Simulation summary

Task: estimate the r²SCAN result for a Cr_Al center in Al3YN4 (Cm) (an ordered alloy, on the 2a site with 4 N neighbours at a mean 1.95 Å).
Answer: Cr local moment for q = +1 (PAW sphere) 1.83 μB, Cr local moment for q = 0 (PAW sphere) 2.55 μB and Cr local moment for q = -1 (PAW sphere) 3.16 μB

Task: estimate the r²SCAN result for Cr on C's site in 3C-SiC (F-43m).
Answer: Cr local moment for q = +1 (PAW sphere) 2.03 μB and Cr local moment for q = 0 (PAW sphere) 1.56 μB

Q: What does r²SCAN give for Cr on Al's site in alpha-AlF3 (R-3c)?
A: The Cr local moment for q = 0 (PAW sphere) is 2.66 μB and the Cr local moment for q = -1 (PAW sphere) is 3.46 μB.